* Ti2VO2(PO4)2 in P21/c: r2SCAN+U conduction-band effective mass 7.80 m₀
* Ba₆SnNb₄O₁₈ in No. 166: r²SCAN conduction-band effective mass 2.80 m₀
* Fr4HfS4 in I-42m: r2SCAN+rVV10 conduction-band effective mass 0.39 m₀
* RbCeNiSe3 in Cmcm: r2SCAN+rVV10 conduction-band effective mass 14.00 m₀
* NaLi4TaO5 in C2/m: r²SCAN conduction-band effective mass 1.20 m₀
* Rb₂NpPuSe₄ in No. 10: r2SCAN+rVV10 conduction-band effective mass 9.20 m₀
* NaNdSeS in No. 160: r2SCAN+rVV10 conduction-band effective mass 0.51 m₀
* CsNiI₃ in No. 194: r2SCAN+U+rVV10 conduction-band effective mass 4.40 m₀
* NH₄AuWSe₄ in No. 82: r2SCAN+rVV10 conduction-band effective mass 2.20 m₀
* Na2BaCaBr6 in R3: r2SCAN+rVV10 conduction-band effective mass 0.38 m₀
* BiIrS in Pca21: r²SCAN conduction-band effective mass 0.88 m₀
* KTlSe₃ in No. 36: r2SCAN+rVV10 conduction-band effective mass 0.29 m₀
* NaCa₂RhO₄ in No. 65: r²SCAN conduction-band effective mass 0.85 m₀
* Sc₃(SeO₃)₄F in No. 173: r²SCAN conduction-band effective mass 10.00 m₀
* NbIBr₃ in No. 71: r2SCAN+rVV10 conduction-band effective mass 2.40 m₀
* C10H10CrO5S in P-1: r2SCAN+rVV10 conduction-band effective mass 29.00 m₀
* Cs₄Pm₃BiS₈ in No. 166: r2SCAN+rVV10 conduction-band effective mass 0.58 m₀
* zinc orthotitanate (Zn₂TiO₄) in No. 227: r²SCAN conduction-band effective mass 4.50 m₀
* MgPuCl₆ in No. 12: r2SCAN+rVV10 conduction-band effective mass 18.00 m₀
* K₄CrO₄ in No. 2: r2SCAN+U conduction-band effective mass 1.10 m₀
* C₆H₄Br₂S in No. 14: r2SCAN+rVV10 conduction-band effective mass 6.60 m₀
* Cs₃NaNp₃S₈ in No. 166: r2SCAN+rVV10 conduction-band effective mass 8.20 m₀
* ordered Rb₀.₅Na₀.₅TlBr₂ in No. 10: r2SCAN+rVV10 conduction-band effective mass 0.62 m₀
* GdCu₂O₄ in No. 15: r²SCAN conduction-band effective mass 1.10 m₀